{"compound": "Ba3SiO5 (tribarium silicate)", "space_group": "I4/mcm", "system": "Sc substituting for Ba (Sc_{Ba}) (10-fold site), site fraction 1/12", "method": "DFT-r2SCAN", "M_tot per cell [μB]": 1, "maximum atom-resolved spin moment [μB]": 0.074}
{"compound": "CoAgAl2", "space_group": "P-3m1", "system": "In substituting for Al (In_{Al}), site fraction 1/18", "method": "DFT-PBEsol", "lattice parameter a [Å]": 2.838, "lattice parameter c [Å]": 8.155, "⟨d⟩ from the doped site to its 3 NNs [Å]": 2.568, "relative change in volume per atom [%]": 1.427}